Formula, Space group, System, Functional, Lowest direct HSE06+G0W0 bandgap [eV], "Smallest vertical gap relative to the band gap Eg, both from HSE06-based G₀W₀ [eV]"
InGa2N3, Cmc21, start: HSE06, G0W0@HSE06, 2.66, 0.00